First-principles data

Within harmonic transition-state theory on r²SCAN+rVV10//rev-vdW-DF2, the reaction MoH2Cp2* → MoHCp2* + H* on Mo(321) precovered with 1.8 (Cp) per nm² (simulation cell of 1.67 nm² in the surface plane) (remark: the same calculation in rev-vdW-DF2 missed its lab check on clean surfaces' barriers; an adsorbate's ring lies on the surface, and has nearly left its metal; an adsorbed state may be short-lived; it may split as it lands; may be too fast, as any rise to the separated fragments isn't counted) is found to have a log10 of the forward rate constant in s⁻¹ at 200 °C of 13.0, a log10 of the forward rate constant in s⁻¹ at 300 °C of 13.1 and a log10 of the forward rate constant in s⁻¹ at 400 °C of 13.1.
Within harmonic transition-state theory on rev-vdW-DF2, SiH₂I₂* → SiH₂I* + I* on F-precovered, Si-terminated NbSi₂(101̄2) (16.3 F/nm²) (simulation cell of 1.53 nm² in the surface plane) (remark: this method missed its lab check on clean surfaces' barriers; the surface itself rearranges; it may split as it lands; the layer has a lower arrangement that the search missed; the layer rearranges into a higher form than its reference, and a lower one may exist; may include a further rebuilding of the surface; only an estimate, as no saddle converged) is found to have a log10 of the forward rate constant in s⁻¹ at 200 °C of -11.6, a log10 of the forward rate constant in s⁻¹ at 300 °C of -7.3 and a log10 of the forward rate constant in s⁻¹ at 400 °C of -4.2.